Simulation summary

- α-Al2O3 (R-3c), interstitial Mo, charge +1, spin 1/2, about Ci symmetry, nucleus: Mo with 6 O at 2.12 to 2.14 Å and 2 Al at 2.26 Å, part of the defect and with the most spin: PBEsol on HSE06 geometries (remark: transition-metal guests' couplings missed their lab check; the orbital term is left out, and may be large) isotropic ⁹⁵Mo hyperfine coupling a 71.2 MHz, molybdenum-95 axial hyperfine coupling b (A∥ = a + 2b) -24.0 MHz